r2SCAN, for its lowest face gives CrBeLuO4 [Pnma] a surface energy of 1.85 J/m² and an ionization potential of the surface of 5.04 eV.